Simulation summary

* monoclinic AuPt₃ (C2/c, monoclinic), neutral Au vacancy, 32-atom cell: DFT-PBEsol average outward displacement of the defect's nearest neighbors -0.069 Å, maximum change in position of a host atom 0.100 Å
* SnMgO2 (P21/m), (010) surface, 7.0 Å film: DFT-PBEsol valence band maximum below the vacuum level 4.63 eV
* ThIr (Cmcm), Cd substituting for Ir, 1 in 12: DFT-PBEsol substitution energy E_sub 1.88 eV
* AlNaSi, thin (100)-oriented layer, about 8 Å thick: DFT-r2SCAN CBM depth below vacuum 3.19 eV
* hexagonal tungsten monocarbide (P6̄m2, hexagonal), (112̄0) facet, 5.8 Å film: DFT-PBE average DOS within approximately ±0.2 eV of the Fermi level 0.603 states/eV per atom
* W2GeSi3 (Cmmm): DFT-r2SCAN average DOS within approximately ±0.4 eV of the Fermi level 0.127 states/eV per atom
* monoclinic Al₂In₂ScYN₆ (Pm, monoclinic): DFT-PBEsol calculated band gap 1.57 eV
* Ta3B4 (Immm), Ti substituting for Ta (12-fold site), 1 in 15: DFT-PBEsol substitution energy E_sub -1.11 eV